Computed values

When a diamond cubic Si(111) slab (slab thickness 18.9 Å, H-passivated) is calculated with HSE06@PBE, the calculated smallest valence-to-conduction band gap at the same k-point is 2.246 eV. Experimentally, bulk Si (Fd-3m) has a smallest direct gap of 3.4 eV (300 K).

We ran HSE06@PBE on a neutral Se vacancy (site 2 of 3) in Bi2 S3 Sb2 Se3 in Cm, monoclinic (30-atom simulation cell) and found that its calculated widest band gap in the vicinity of the Fermi level is 0.907 eV and its calculated electronic gap between occupied and empty levels is 0.907 eV.

When the (11-20) surface of S in Pm-3m (16.0 Å film) is calculated with PBEsol+D3(BJ), the workfunction is 5.10 eV. As measured, S (Fddd) has a work function of 5.4 eV.

We ran DFT-PBE on an Al2 C1 N1 Ti4(10-10) slab in P-3m1, trigonal (5.3 Å slab) and found that its electronic DOS in a window of about ±0.2 eV centered on the Fermi energy is 0.831 states/eV per atom.